monoclinic VPdIr2Pt2 intermetallic [Cm], periodic 2/2 multilayer by r2SCAN+SOC (remark: doubtful: it includes the strain energy of another functional's geometry) => formation energy -0.22 eV/atom
cubic LiNbRuPb intermetallic [F-43m] by GGA-PBEsol => formation energy -0.11 eV/atom